DFT results

Crystal; Space group; Theory; Result
Ru2SrAsP; I4mm; r2SCAN; "EFG Vzz (P) 0.97 ×10²¹ V/m²; electric field gradient asymmetry η at the phosphorus nucleus 0.00"
Cu2NiInS4; I-42m; r2SCAN; "EFG Vzz (Cu) -0.79 ×10²¹ V/m²; electric field gradient asymmetry η at the copper nucleus 0.00; magnitude of the Cu quadrupole coupling constant 4.21 MHz; highest zero-field quadrupole resonance frequency of the Cu nuclei 2.10 MHz; EFG Vzz (Ni) 1.50 ×10²¹ V/m²; electric field gradient asymmetry η at the nickel nucleus 0.00"